Simulation summary

| Compound | Space group | System | expt. | Method | Remark | Result |
|---|---|---|---|---|---|---|
| Sr2SnGe2 | P4/mbm | - | - | r²SCAN+SOC | - | DOS near E_F (about ±0.4 eV) 0.421 states/eV per atom |
| NbPd6Cu | P4/mmm | - | - | N12 | - | DOS near E_F (about ±0.4 eV) 0.746 states/eV per atom |
| Mn1 Pd1 Te1 | R3m | vanadium-for-manganese substitution, site fraction 1/8 | - | PBEsol | - | ΔE_sub 0.79 eV |
| Hf2 Se8 Ti1 Zr1 | - | atomically thin sheet | - | HSE06 | - | theoretical widest gap in the density of states around E_F 0.996 eV; theoretical electronic gap between occupied and empty levels 0.996 eV |
| Fe5 Si1(101) surface | P4/mmm | 10.6 Å thick | - | HSEsol | - | work function Φ 3.77 eV |
| Al4Hf2ZrC6 | R3m | Si substituting for C (site 2 of 6), 1 in 24 | - | r2SCAN | doubtful | ΔE_sub 3.68 eV |
| Ca1 La1 Mg1 Pt2 | F222 | - | - | HSE06 | doubtful: it includes the strain energy of another functional's geometry | enthalpy of mixing ΔH_mix from the I4/mmm end members Mg₂LaPt₂ and Ca₂LaPt₂ 8.190 meV per atom |
| Mo1 Nb2 S8 Sn1 | P3m1 | - | - | rVV10 | - | DOS near E_F (about ±0.4 eV) 0.390 states/eV per atom; near-E_F spin polarization -7.45 %; largest local spin magnetic moment μ_spin 0.380 Bohr magnetons |
| cerium disulfide (CeS₂) | Fm3̄m | - | CeS2 (cubic): density = 5.07 g/cm³ | r2SCAN | - | unit-cell parameter a 6.551 Å; density ρ 4.824 g/cm3; mean NN distance 2.837 Å; mean separation ⟨d⟩ between cerium and its 8 closest neighbors 2.837 Å |
| lithium azide (LiN₃) | R3̄m | (112̄0) facet, 9.7 Å thick | - | WC | doubtful: it includes the strain energy of another functional's geometry | surface formation energy 0.25 J/m^2 |
| YAu3Ga2 | C2/m | (100) surface, 15.2 Å film | - | HSE06 | - | work function Φ 4.50 eV |
| Zn3In2Se6 | R3 | - | - | DD-r²SCANH | - | theoretical widest gap in the density of states around E_F 2.094 eV; theoretical electronic gap between occupied and empty levels 2.094 eV |
| Hg3 Se1 Te2(100) surface | I4̄m2 | 4.5 Å thick | - | HSE03 | - | ionization potential (IP) 5.36 eV |
| Al6 Sr1 Zn2 | P4/mmm | barium-for-strontium substitution (Ba_Sr), site fraction 1/4 | - | r2SCAN | doubtful | DOS near E_F (about ±0.4 eV) 0.394 states/eV per atom |
| Ni3Si | Pm-3m | Cu substituting for Ni, 1 in 24 | - | SOGGA | doubtful: it includes the strain energy of another functional's geometry | ΔE_sub 0.44 eV |
| Ge2 Hf2 Ni1(010) surface | C2/m | 5.9 Å thick | - | HSE06 | - | work function Φ 4.30 eV |
| Ba4 Br4 Ge1(010) surface | C2/m | 9.5 Å thick | - | HSE06 | - | E_vac − E_CBM 1.80 eV |
| germanium diarsenide (GeAs₂) | - | neutral arsenic vacancy (V_As) (site 4 of 4) in a sheet, 48-atom supercell | - | WC | - | ionization potential (IP) 5.06 eV |
| TiRuRhAl | F-43m | (110) surface, 10.6 Å film | - | r²SCAN+rVV10 | - | DOS near E_F (about ±0.2 eV) 0.470 states/eV per atom |
| Al1 C1 Cr1 Ta1(112̄0) surface | P6̄m2 | 7.4 Å thick | - | HSE06 | doubtful: it includes the strain energy of another functional's geometry | surface formation energy 2.53 J/m^2 |
| Ga3 Pd1 Sc4 | P4/mmm | - | - | r2SCAN | - | DOS near E_F (about ±0.4 eV) 0.517 states/eV per atom |
| ordered ScTe₀.₅Se₀.₅ | P6₃/mmc | sulfur-for-tellurium substitution (S_Te), site fraction 1/8 | - | r2SCAN | - | DOS near E_F (about ±0.4 eV) 0.484 states/eV per atom |
| As1 Au1 C2 Ti4(112̄0) surface | P6̄m2 | 7.7 Å thick | - | HSE06 | doubtful: it includes the strain energy of another functional's geometry | surface formation energy 2.07 J/m^2 |
| B8 Cr1 W5 | C2 | - | - | MACE-MPA-0 (machine-learned potential) | - | bulk elastic modulus 344 GPa |
| Br4 Cl2 Ru1 Tl2 | C2/m | - | - | HSE06 | - | theoretical band gap 1.08 eV |
| FeGaGe | Fddd | Sn substituting for Ge, 25% Sn | - | mBEEF | - | DOS near E_F (about ±0.4 eV) 0.462 states/eV per atom; near-E_F spin polarization -19.27 %; total spin moment per cell 5.551 Bohr magnetons; largest local spin magnetic moment μ_spin 1.689 Bohr magnetons |
| Pb3 S1 Se4 Sn2(100) surface | I4/mmm | 4.2 Å thick | - | LDA | doubtful: it includes the strain energy of another functional's geometry | surface formation energy 0.34 J/m^2 |
| Ba1 Ge2 Rh2(101) surface | I4/mmm | 3.9 Å thick | - | LDA | - | work function Φ 4.46 eV |
| Ni1 P1 Sc1(010) surface | Pnma | 7.4 Å thick | - | HSE06 | - | theoretical band gap 0.28 eV |
| Cu1 Ru6 Ta5 | Immm | - | - | PBEsol | - | theoretical band gap 0.00 eV |
| Pd1 Pt1 Sc2 | P4/mmm | lutetium-for-scandium substitution (Lu_Sc), site fraction 1/16 | - | PBEsol | - | DOS near E_F (about ±0.4 eV) 0.660 states/eV per atom |
| Mg1 Pd7 Te2 | I4/mmm | neutral palladium self-interstitial (Pdᵢ), 30-atom simulation cell, with respect to the elemental phases | - | optB88-vdW | doubtful: it includes the strain energy of another functional's geometry | E_f 0.66 eV |